Computed values

We ran PBEsol on AlGa2As3 (space group I-4m2) ((001)-plane biaxial strain: +2.4%) and found that its volume is 23.3 Å³/atom. We ran r2SCAN on Co4PtCu (space group P-6) and found that its volume is 11.8 Å³/atom. When Ti2Fe2Ir2AlGa (space group P-4m2) is calculated with PBEsol, the volume is 13.0 Å³/atom. We ran PBEsol on ordered Pt3Al0.5In0.5 (space group P4/mmm) (ordered P4/mmm structure with 33% unlike-atom pairs) and found that its volume is 15.2 Å³/atom. We ran GFN1-xTB (tight binding) on InGa3N4 (space group Pmm2) and found that its volume is 13.8 Å³/atom. When Co5RuW2 (space group Amm2) is calculated with LDA, the volume is 11.4 Å³/atom. When Ni4WHf2Ge4 (space group Immm) is calculated with HSE06, the volume is 14.2 Å³/atom. When Sn2Ge5Se3Te4 (space group Cm) ((100)-plane biaxial strain: +1%) is calculated with SevenNet-l3i5 (machine-learned potential), the volume is 28.8 Å³/atom.